Simulation summary

- encounter complex in the gas-phase protolytic reaction of MoO2Br2 with CH3CH2OH yielding MoO2(CH3CH2O)Br and HBr, spin singlet: ωB97M-V//ωB97X-D3(BJ) (remark: not checked against measurements) enthalpy at 298 K relative to the separated reactants -49.7 kJ/mol
- ordered ZnSe0.25S0.75 (space group P-43m, no. 215), zirconium substitutional on zinc (ZrZn), alloy with an ordered atomic arrangement: HSE (remark: less sure for a partly filled d or f shell; the host's gap may be too narrow) transition level above valence band (+2/+1) 1.57 eV, transition level below conduction band (+2/+1) 1.46 eV, transition level above valence band (+1/0) 2.58 eV, transition level below conduction band (+1/0) 0.45 eV
- Si(100)-(2×1)-H phase with all dimers doubly occupied as H–Si–Si–H, band of the Si-C stretch of CH bonded to two C and Si (mixed with the motion of the slab's own bonds; one mode per cell) at the reacting site after the step Si-H* + CoCp2 → Si-C5H5* + CoH(C5H5), 1.2 nm² per periodic cell: r²SCAN+rVV10 (remark: the product may have lower forms) mean length of the stretching bonds 1.929 Å, Cartesian force constant between the bond's two atoms (along the bond) 9.6 eV/Å²
- the reaction Rh(CF3C(O)CC(CF3)O)(CO)2* → Rh(CO)2* + CF3C(O)CC(CF3)O* on Rh(211): rev-vdW-DF2 (remark: the barrier may be too low, as DFT didn't follow the whole path) Rh-O distance in the transition state (breaking bond) 2.93 Å, magnitude of the transition state's imaginary frequency (rigid slab) 46 cm-1, net Bader charge on the adsorbate in the transition state -1.23 e, zero-point correction to the forward barrier -0.05 eV
- H-transfer step from adsorbed CCCH2CH2CHO to the Ir(100) surface, CCCH2CH2CHO* → CCCH2CH2CO* + H*: harmonic transition-state theory on rev-vdW-DF2 (remark: this method missed its lab check on barriers) log10 of the forward rate constant in s⁻¹ (200 °C) 13.0, log10 of the forward rate constant in s⁻¹ (300 °C) 13.1, log10 of the forward rate constant in s⁻¹ (400 °C) 13.1, log10 of the backward rate constant in s⁻¹ (300 °C, per site at unit coverages) 5.6
- Al2 Au1 (space group Fm-3m, no. 225), unsupported (110) film with a thickness of 1.49 nm, made, 7-layer slab at 300 K, current in the [001] direction: RPBE on rescaled r²SCAN geometries (remark: not checked against measurements) ballistic conductance per width 12.2 G₀/nm, ballistic conductance per cross-sectional area 0.624 ×10¹⁵ S/m², ratio to the bulk's ballistic conductance per area 0.859, ratio to the bulk's conductivity (at the same constant relaxation time) 0.591
- O-atom transfer IrH(PF3)3(g) + N2O(g) → IrH(O)(PF3)3(g) + N2(g): PBE0-D3(BJ)//ωB97X-D3(BJ) (remark: the same calculation in ωB97M-V missed its lab check on activation energies; strong spin-orbit coupling is left out; a far lower saddle may exist) activation enthalpy at 298 K (from separated reactants, singlet path) 164.3 kJ/mol
- C1 Si1 (space group F-43m, no. 216), aluminum interstitial at the Si-core 90-degree Shockley partial, Burgers vector 1/6⟨112⟩, line along ⟨110⟩, glide plane (111), core structure: glide set, with the double-period reconstruction, one defect per 12.3 Å of line: r²SCAN (remark: not checked against measurements) transition level above the bulk valence band (+3/+1, at the core) 0.83 eV, transition level above the bulk valence band (+1/-1, at the core) 1.68 eV
- zinc-blende GaP, gallium-site vacancy (VGa), total magnetic moment 2 μB for q = -1 and 1 μB for q = -2: r²SCAN (remark: such values missed their lab check) relaxation energy (charge -1, from the geometry of charge -2) 0.14 eV, Huang Rhys factor (charge -1, from the geometry of charge -2) 8.8, effective phonon energy (charge -1, along the -1/-2 configuration coordinate) 14 meV, relaxation energy (charge -2, from the geometry of charge -1) 0.15 eV, Huang Rhys factor (charge -2, from the geometry of charge -1) 8.5, effective phonon energy (charge -2, along the -1/-2 configuration coordinate) 16 meV
- amorphous ternary oxide containing gallium and zinc in a mole ratio of 2 to 1, O atom (bonded to 2 Ga and 1 Zn; 2.47 Å from the defect) at interstitial H (charge -1; as H on metal; nearest metals Ga at 1.6 Å, Zn at 2.1 Å, Ga at 2.3 Å, Ga at 2.9 Å and Ga at 3.1 Å): HSE06 on r²SCAN geometries (remark: such values missed their lab check; a learned potential made the glass; usually not the lowest form at this charge; includes a lasting rearrangement of the glass) quadrupole coupling C_Q of ¹⁷O 5.63 MHz
- Ga dangling bond (backed by two As and one O) with added OH near the interface of Al2O3 on Ga-terminated GaAs(001), 0.7 Å below interface 1 on the GaAs side, top Al2O3/cation-terminated GaAs(001) interface: r²SCAN (remark: one site in one model; shallow levels aren't counted; a lower structure may be missing; the passivant also bonds to other atoms; its depth differs with its charge) stable charge across the gap of GaAs 0.00 e
- amorphous 5:1:3 indium-gallium-zinc oxide, In atom (bonded to 5 O; to 6 O without the defect; 2.15 Å from the defect) at an O vacancy (charge 0; the missing O was bonded to 1 In, 1 Ga and 1 Zn; nearest metals Ga at 1.4 Å, Zn at 1.6 Å, In at 2.1 Å, Zn at 3.3 Å and Zn at 3.4 Å): r²SCAN (remark: such values missed their lab check, which had only other elements; a learned potential made the glass) quadrupole coupling C_Q of ¹¹⁵In 256 MHz, field-gradient asymmetry η 0.70
- unmodified tantalum (110), ordered monolayer of the phosphonic acid C8H19O3P (R-PO(OH)2 → RPO3* + H2, R = octyl), coverage 3.72 molecules nm⁻², 2 per surface cell: optB88-vdW on rev-vdW-DF2 geometries (remark: not checked against measurements) reaction energy per molecule (from the uncoated surface and the gas, negative if favourable) -5.00 eV
- polar orthorhombic (Pca21) Hf0.5Zr0.5O2 with Y on 12.5% of the cation sites and F on 6.25% of the anion sites, stress-free, one quasi-random Hf14Zr14Y4O60F4 cell: r²SCAN+rVV10 mean static permittivity (at fixed strain) 21.8, static permittivity along the long axis a (at fixed strain) 19.0, static permittivity along b (at fixed strain) 22.6, static permittivity along the polar axis c (at fixed strain) 23.9
- a shorted capacitor of polar (Pca21) Hf0.5Zr0.5O2 (001) between Si-ended CoSi2(001) electrodes, 8 cation planes thick, ordered alloy, fluorite-type CoSi2 strained to fit the film, abrupt single-domain model, polarization counted from cubic fluorite, with 1/2 N added for each outermost cation at its top interface, polarized toward the top interface: LDA on r²SCAN+rVV10 geometries (remark: not checked against measurements; the electrode is strained by up to 5.1%) shift of the top interface's electron barrier from the stoichiometric interface's -0.48 eV
- beta-Ga2O3 (space group C2/m, no. 12), nitrogen-zirconium pair (NO–ZrGa), charge 0, on the O site with 4 Ga at 1.87 to 2.07 Å and the Ga site with 6 O at 1.94 to 2.07 Å, atom: Zr with 5 O at 2.02 to 2.23 Å and 1 N at 2.11 Å, part of the defect: HSE06 ΔSCF on r²SCAN geometries (remark: such values missed their lab check, which had only other elements) core-level Zr 3d binding-energy shift (relative to Zr on Ga's site at charge +1) -0.93 eV